Simulation summary

We ran r2SCAN on hexagonal Hf2AgN in P63/mmc and found that its density is 12.42 g/cm³, its energy above competing phases is 102 meV/atom, its cohesive energy is 6.07 eV/atom and its states at Fermi level is 0.27 per eV per atom.

We ran HSE06 on SrCa2BN3 in P4/mmm and found that its theoretical band gap is 0.91 eV.

We ran r2SCAN on the (111) surface of orthorhombic Zr2Ti3Ge4 in Pnma and found that its work function is 4.16 eV.

We ran r2SCAN on rhombohedral Zn3AlAsS3 in R3m and found that its density is 4.00 g/cm³, its energy above competing phases is 13 meV/atom and its cohesive energy is 3.35 eV/atom.

We ran r²SCAN+rVV10 on the (100) surface of orthorhombic iron diboride in Pnma (remark: about 0.8 eV less on a face of like energy) and found that its semilocal electron affinity is 4.95 eV and its semilocal ionisation energy is 5.49 eV.

We ran r²SCAN+rVV10 on the (10-12) surface of trigonal LiTmTe2 in P-3m1 and found that its surface energy is 0.52 J/m².

When the (01-18) surface of rhombohedral Ca2Al7 in R-3m is calculated with LDA, the surface energy is 1.03 J/m².

We ran r²SCAN+U+rVV10 on Ca2Ni3O8 in C2/m and found that its density is 4.49 g/cm³ and its energy above competing phases is 35 meV/atom.